First-principles data

Crystal; Symmetry; Functional; Result
Mg5CuGa4; #123; r2SCAN; "nearest-neighbour Mg–Cu distance 2.70 Å; nearest-neighbour Mg–Ga distance 2.89 Å"
Sr2PdIn3; #194; r2SCAN; ρ × λ (worst axis) 24.5 ×10⁻¹⁶ Ω m²
SrAlGeH; #156; r2SCAN; "conduction-band density-of-states effective mass 1.6 m_e; electron effective density of states (Nc) at room temperature 5.3e+19 cm^-3; energy separation to the next conduction band 1.22 eV; valence-band hole effective mass 0.59 m_e; DOS effective mass m*_DOS (holes) 0.93 m_e; effective density of states at the valence band edge at room temperature 2.3e+19 cm^-3"
Ni3ZnSi2; #191; r2SCAN; density of states at the Fermi level 0.48 per eV per atom
Zr3Rh4; #148; r2SCAN; "average Bader charge of Zr 1.66 e; average Bader charge of Rh -1.24 e"
Mg2NbNi3Sb3; Cc; r2SCAN; "average Bader charge of Mg 1.62 e; average Bader charge of Nb 1.21 e; average Bader charge of Ni -0.86 e; average Bader charge of Sb -0.62 e"
TbRuAsO; #129; r2SCAN; "G 53.1 GPa; Young modulus 138 GPa; Poisson ratio 0.30; calculated density 8.88 g/cm^3; bulk modulus 111 GPa; A^U 0.91"
Sr4GaP4; #137; r2SCAN+rVV10; density of states at the Fermi level 0.57 per eV per atom
K3Pb2PaO6; P-3m1; r2SCAN; "magnitude of e²qQ/h at the O site 3.10 MHz; frequency of the uppermost O NQR line 0.924 MHz"
Sc4BBi2; I4/mmm; r2SCAN; mean interband ε″ (800–2500 nm) 18
Mn2GaAl; #47; r2SCAN; "average Bader charge of Mn -0.06 e; average Bader charge of Ga -0.52 e; average Bader charge of Al 0.64 e"
CsTlGeBr4; #107; r2SCAN+rVV10; "E_above_hull 54 meV atom⁻¹; cohesive energy 2.98 eV atom⁻¹; calculated density 4.82 g/cm^3; ΔEf with SOC -1.075 eV atom⁻¹"
La6SiAs2Se3; #12; r2SCAN+rVV10; "EFG Vzz (Si) 0.27 ×10²¹ V/m²; electric field gradient asymmetry η at the silicon nucleus 0.40; EFG Vzz (As) 1.32 ×10²¹ V/m²; electric field gradient asymmetry η at the arsenic nucleus 0.32; magnitude of e²qQ/h at the As site 9.91 MHz; frequency of the uppermost As NQR line 5.04 MHz"
NaFe2(HPO4)(PO4); #2; r2SCAN+U; "EFG Vzz (Na) -0.51 ×10²¹ V/m²; electric field gradient asymmetry η at the sodium nucleus 0.28; magnitude of e²qQ/h at the Na site 1.28 MHz; frequency of the uppermost Na NQR line 0.650 MHz; EFG Vzz (H) 2.54 ×10²¹ V/m²; electric field gradient asymmetry η at the hydrogen nucleus 0.14"
Bi3SCl7; #156; r2SCAN+rVV10; splitting of the top two valence bands 0.04 eV
RhZnGe; I4/mmm; r2SCAN; "absorption cross section per particle volume (C_abs/V) for a small sphere immersed in water, 400 to 700 nm 12 μm²/μm³; absorption cross section per particle volume (C_abs/V) for a small sphere immersed in water, 700 to 1350 nm 6.2 μm²/μm³"
BaAs; #187; r2SCAN+rVV10 shifted to the HSE06 gap; "index of refraction at 589 nm for light polarized perpendicular to the c-axis 2.84; refractive index for 589 nm light polarised parallel to the c-axis 3.64"
NbCrNi6; #25; r2SCAN; "plasma energy 1.65 eV; RMS Fermi velocity 1.33 ×10⁵ m/s; resistivity–mean free path product (ρλ) 26.4 ×10⁻¹⁶ Ω m²; plasma frequency along the direction where it is lowest 1.33 eV; maximum Drude plasma frequency 1.92 eV; ρ × λ (best axis) 21.7 ×10⁻¹⁶ Ω m²"
PtAuF6; P-1; r2SCAN; "single-crystal elastic constant C11 58.2 GPa; single-crystal elastic constant C12 23.3 GPa; single-crystal elastic constant C13 34.1 GPa; single-crystal elastic constant C22 45.0 GPa; single-crystal elastic constant C23 30.4 GPa; single-crystal elastic constant C33 58.4 GPa"
SrCa4Au2; #11; r2SCAN; enthalpy of formation -0.5 eV atom⁻¹
Y2Ni4CuGe3; #115; r2SCAN; "4s orbital population per Ge atom (occupied states) 1.4; Ge 4s-band center vs. EF (occupied states) -9.26 eV; 4p orbital population per Ge atom (occupied states) 3.2; Ge 4p-band center vs. EF (occupied states) -3.43 eV"
Pt2B; #58; r2SCAN; density of states at the Fermi level 0.20 per eV per atom
La6CS5; #12; r2SCAN; ρ × λ (worst axis) 21.8 ×10⁻¹⁶ Ω m²
Dy2OSeF2; P63/m; r2SCAN; "average atomic basin volume of dysprosium from Bader analysis 13.7 Å³; average atomic basin volume of oxygen from Bader analysis 11.8 Å³; average atomic basin volume of selenium from Bader analysis 29.2 Å³; average atomic basin volume of fluorine from Bader analysis 12.4 Å³"